crystal & space group & system & functional & remark & result & experimental value \\
\hline
Co4P4SeS3 & No. 146 & - & LDA+U & - & bulk modulus 178 GPa & - \\
indium gallium aluminum nitride In3GaAl2N6 & No. 156 & -1.2% biaxial strain in the (0001) plane & DD-r²SCANH & - & computed smallest direct gap 1.907 eV & - \\
intermetallic NbMoAg2Al4 & No. 115 & - & DFT (r2SCAN) & - & volume 16.0 Å³/atom & - \\
magnesium mercury zinc telluride MgHg2Zn2Te5 & No. 160 & - & r²SCAN+D3(BJ)-ATM & doubtful: it includes the strain energy of another functional's geometry & energy of formation -0.47 eV/atom & - \\
Bi2GeO5 & No. 36 & +0.75% biaxial strain in the (100) plane & DFT (r2SCAN) & - & static permittivity 32.2 & - \\
D022 VAl3 & I4/mmm & - & HSE03 & - & volume 14.4 Å³/atom & - \\
FeAs2O & Pmc21 & -3.6% uniaxial strain along [100], other dimensions held & rVV10 & - & net moment 0.00 μB/atom & - \\
lutetium yttrium aluminum oxide Lu2YAlO6 & No. 148 & - & DFT (PBEsol) & - & static permittivity 15.4 & - \\
intermetallic Sc2CuAl3 & No. 166 & - & DFT (PBEsol) & - & phonon-limited resistivity at 300 K 17.6 μΩ cm & - \\
intermetallic HfIrAl & No. 216 & - & DFT-LDA & - & energy of formation -0.67 eV/atom & - \\
ilmenite NiTiO3 & R-3 & - & hybrid DFT (HSE06) & not the ground state & lowest optical phonon at the zone centre (negative if imaginary) 190.9 cm⁻¹ & - \\
intermetallic MgCuZn2 & No. 65 & - & MACE-MPA-0 (machine-learned potential) & without LO-TO splitting & top optical phonon 272 cm-1 & - \\
CaLaIn4 & Imm2 & -2% uniaxial strain along [100] & r²SCAN+D3(BJ)-ATM & - & density of states within about 0.2 eV of the Fermi level 0.491 states/eV per atom; energy relative to the unstrained cell 2.655 meV/atom; uniaxial stress, positive in tension -1.545 GPa & - \\
intermetallic ZnY2 & No. 123 & - & DFT-LDA & - & energy of formation -0.24 eV/atom & - \\
intermetallic InGa5Bi6 & No. 156 & -2% biaxial strain in the (0001) plane & DFT (r2SCAN) & doubtful & energy relative to the unstrained cell 7.313 meV/atom & - \\
intermetallic TiIr & No. 65 & -1.5% biaxial strain in the (001) plane & DFT (PBEsol) & - & computed band gap 0.00 eV & unstrained TiIr (phase not stated): band gap = 0 eV (a metal, no gap) \\
LaPdMnGe2 & I-4m2 & - & DFT (PBEsol) & without LO-TO splitting & top optical phonon 233 cm-1 & - \\
intermetallic Sc3Pb2 & No. 166 & - & DFT (r2SCAN) & - & density of states within about 0.2 eV of the Fermi level 1.158 states/eV per atom & - \\
Ni4AgAl5 & P4/mmm & - & r²SCAN+rVV10 & - & volume 12.5 Å³/atom & - \\
LiNaAl2S4 & I-4 & - & DFT (r2SCAN) & - & lowest optical phonon at the zone centre (negative if imaginary) 115.2 cm⁻¹; mean electronic relative permittivity 3.841; long-wavelength refractive index (mean over directions) 1.960; birefringence (extraordinary less ordinary index) 0.017 & - \\
α-GeSe & Pnma & -1.5% biaxial strain in the (001) plane, other dimensions held & rVV10 & - & energy relative to the unstrained cell 2.639 meV/atom; mean in-plane stress, positive in tension -1.181 GPa & - \\
calcium platinum lead oxide CaPtPb2O6 & No. 65 & at 2.5 GPa & PET-OMat-S (machine-learned potential) & - & volume 14.5 Å³/atom & - \\
ZnAlPS & R3m & +1% biaxial strain in the (10-10) plane & PET-MAD-S 1.6 (machine-learned potential) & - & volume 20.3 Å³/atom & - \\
W3Te5S & No. 8 & - & DFT (r2SCAN) & doubtful: it includes the strain energy of another functional's geometry & energy of formation -0.19 eV/atom & - \\